Computed values

| Crystal | Symmetry | Case | Functional | Remark | Result |
|---|---|---|---|---|---|
| intermetallic CoNi<sub>3</sub>Al<sub>8</sub> | #123 | - | GGA-PBE | doubtful: it includes the strain energy of another functional's geometry | formation energy -0.39 eV per atom |
| FeSi-type RuSi | P213 | +1.2% biaxial strain in the (001) plane | GGA-PBEsol | - | volume 13.1 Å³ per atom |